First-principles data

Within r2SCAN, tetragonal HfZrCu (space group P4/nmm) is found to have an average DOS within approximately ±0.2 eV of the Fermi level of 0.519 states/eV per atom, a polarization-averaged intraband plasma energy of 3.529 eV, an in-plane Drude plasma frequency of 3.801 eV, a c-axis Drude plasma frequency of 2.909 eV, an orientation-averaged ρλ product of 18.12 10⁻¹⁶ Ω m² and a product of resistivity and electron mean free path in the ab plane of 15.14 10⁻¹⁶ Ω m².
Within HSE06, orthorhombic LaAgZn2Al (space group Imm2) is found to have an average DOS within approximately ±0.2 eV of the Fermi level of 0.539 states/eV per atom.
rhombohedral Fe2Co2Al (space group R-3m) was studied in HISS, where its average DOS within approximately ±0.2 eV of the Fermi level equals 0.296 states/eV per atom, its spin polarization near EF equals -17.24 % and its largest local spin magnetic moment μ_spin equals 3.249 μ_B.
ScRhNiLi (space group F-43m) was studied in vdW-DF-cx, where its average DOS within approximately ±0.2 eV of the Fermi level equals 0.353 states/eV per atom and its mean Fermi speed equals 6.516 10⁵ m/s.
Within r2SCAN+rVV10, tetragonal Ni4PtAl5 (space group P4/mmm) is found to have an average DOS within approximately ±0.2 eV of the Fermi level of 0.391 states/eV per atom.
tetragonal MgNiO2 (space group I41/amd) (-1% biaxial strain in the (001) plane) was studied in PBEsol (remark: not the ground state), where its average DOS within approximately ±0.2 eV of the Fermi level equals 0.278 states/eV per atom, its spin polarization near EF equals -29.37 %, its largest local spin magnetic moment μ_spin equals 1.349 μ_B, its ΔE vs. the undeformed cell equals 2.112 meV per atom and its mean in-plane normal stress in the tension-positive convention equals -3.629 GPa.
Within LDA, cubic AgSn2 (space group Fm-3m) (on the lattice of CuSn2) (remark: doubtful) is found to have an average DOS within approximately ±0.2 eV of the Fermi level of 0.435 states/eV per atom and a mean Fermi speed of 11.23 10⁵ m/s.
Within LAK, ZrAgAl (space group P-6m2) (-1.5% uniaxial strain along [0001]) is found to have an average DOS within approximately ±0.2 eV of the Fermi level of 0.570 states/eV per atom, a mean Fermi speed of 3.963 10⁵ m/s, a ΔE vs. the undeformed cell of 0.837 meV per atom and a tension-positive uniaxial stress of -1.238 GPa.
Within HSE06, orthorhombic CaMgAgAuGa (space group C2221) is found to have an average DOS within approximately ±0.2 eV of the Fermi level of 0.389 states/eV per atom.
hexagonal Sc2TeSe (space group P-6m2) (+4.5% uniaxial strain along [0001], other dimensions held) was studied in PBEsol, where its average DOS within approximately ±0.2 eV of the Fermi level equals 0.858 states/eV per atom, its mean Fermi speed equals 2.833 10⁵ m/s, its polarization-averaged intraband plasma energy equals 3.033 eV, its in-plane Drude plasma frequency equals 2.939 eV, its c-axis Drude plasma frequency equals 3.212 eV and its orientation-averaged ρλ product equals 18.21 10⁻¹⁶ Ω m².
Within HSE06, orthorhombic SrZnInAl2 (space group Imm2) (on the lattice of SrZnInGa2) is found to have an average DOS within approximately ±0.2 eV of the Fermi level of 0.209 states/eV per atom.
Within r2SCAN, W2V3 (space group Fmmm) is found to have an average DOS within approximately ±0.2 eV of the Fermi level of 0.994 states/eV per atom.
Within PBEsol, tetragonal CeFeGe3 (space group I4mm) (remark: doubtful: the average over energy may be far from the value at the Fermi level itself, and can even change the other way) is found to have an average DOS within approximately ±0.2 eV of the Fermi level of 1.083 states/eV per atom.
Within M06-SX, tetragonal SrPt2ZnIn (space group I-4m2) is found to have an average DOS within approximately ±0.2 eV of the Fermi level of 0.298 states/eV per atom.
tetragonal W2B (space group I4/mcm) (-0.75% biaxial strain in the (110) plane) was studied in HSE06, where its average DOS within approximately ±0.2 eV of the Fermi level equals 0.430 states/eV per atom.
Within rVV10, TaN2F4 (space group P-1) (remark: doubtful: the cell's symmetry or starting geometry may have kept it from a lower structure) is found to have an average DOS within approximately ±0.2 eV of the Fermi level of 0.684 states/eV per atom.
Within PBEsol, tetragonal La5Ag (space group P4/mmm) (+3% biaxial strain in the (110) plane, other dimensions held) is found to have an average DOS within approximately ±0.2 eV of the Fermi level of 1.531 states/eV per atom, a ΔE vs. the undeformed cell of 12.11 meV per atom and a mean in-plane normal stress in the tension-positive convention of 1.853 GPa.
Within rMS-RPBEl, tetragonal MgLa2Y (space group P4mm) is found to have an average DOS within approximately ±0.2 eV of the Fermi level of 1.297 states/eV per atom and a mean Fermi speed of 2.723 10⁵ m/s.
Within r2SCAN+rVV10, trigonal ScGe2BiSe5 (space group P3m1) is found to have an average DOS within approximately ±0.2 eV of the Fermi level of 0.201 states/eV per atom.
Within vdW-DF3-opt1, rock-salt HfN (space group Fm-3m) (+1.6% uniaxial strain along [111], other dimensions held) is found to have an average DOS within approximately ±0.2 eV of the Fermi level of 0.307 states/eV per atom, a mean Fermi speed of 10.70 10⁵ m/s, a ΔE vs. the undeformed cell of 3.397 meV per atom and a tension-positive uniaxial stress of 6.777 GPa.
trigonal In2Ga2NSb3 (space group P3m1) (+2.4% shear strain between [11-20] and [0001]) was studied in MVS, where its average DOS within approximately ±0.2 eV of the Fermi level equals 0.108 states/eV per atom.
Within r2SCAN, rhombohedral Ta2V2W3 (space group R-3m) is found to have an average DOS within approximately ±0.2 eV of the Fermi level of 0.990 states/eV per atom.
Within r2SCAN, tetragonal CaTiPd2 (space group P4/mmm) is found to have an average DOS within approximately ±0.2 eV of the Fermi level of 0.701 states/eV per atom, a polarization-averaged intraband plasma energy of 4.201 eV, an in-plane Drude plasma frequency of 4.679 eV, a c-axis Drude plasma frequency of 3.027 eV, an orientation-averaged ρλ product of 12.60 10⁻¹⁶ Ω m² and a product of resistivity and electron mean free path in the ab plane of 10.85 10⁻¹⁶ Ω m².
Within HSE06, tetragonal AgCd (space group P4/mmm) is found to have an average DOS within approximately ±0.2 eV of the Fermi level of 0.229 states/eV per atom and a mean Fermi speed of 16.98 10⁵ m/s.
Within LDA, tetragonal Ti6Ga2C (space group P4/mmm) is found to have an average DOS within approximately ±0.2 eV of the Fermi level of 1.080 states/eV per atom.
hexagonal TiAg3 (space group P63/mmc) (-1% biaxial strain in the (0001) plane) was studied in HSE03, where its average DOS within approximately ±0.2 eV of the Fermi level equals 0.495 states/eV per atom, its spin polarization near EF equals 18.19 % and its largest local spin magnetic moment μ_spin equals 1.502 μ_B.
Within PBEsol, tetragonal LaTiSi (space group P4/nmm) is found to have an average DOS within approximately ±0.2 eV of the Fermi level of 1.236 states/eV per atom, a single-crystal elastic constant C11 of 102.9 GPa, a single-crystal elastic constant C12 of 58.06 GPa, a single-crystal elastic constant C13 of 51.02 GPa, a single-crystal elastic constant C33 of 104.4 GPa and a single-crystal elastic constant C44 of -12.16 GPa.
tetragonal Zr2Cu2Si2AsP (space group P4mm) was studied in r2SCAN, where its average DOS within approximately ±0.2 eV of the Fermi level equals 0.161 states/eV per atom.
Within TM, BaCuZnSn (space group R3m) is found to have an average DOS within approximately ±0.2 eV of the Fermi level of 0.597 states/eV per atom and a mean Fermi speed of 4.479 10⁵ m/s.
Within HSE03, rhombohedral Hf2AlC (space group R3m) is found to have an average DOS within approximately ±0.2 eV of the Fermi level of 0.221 states/eV per atom and a mean Fermi speed of 6.534 10⁵ m/s.
Within rev-vdW-DF2, trigonal Ta3VW2C3 (space group P3m1) is found to have an average DOS within approximately ±0.2 eV of the Fermi level of 0.409 states/eV per atom.
tetragonal Pt3Ni2Au (space group P4/mmm) (at 7.5 GPa) was studied in HISS, where its average DOS within approximately ±0.2 eV of the Fermi level equals 0.302 states/eV per atom, its spin polarization near EF equals -22.52 % and its largest local spin magnetic moment μ_spin equals 1.417 μ_B.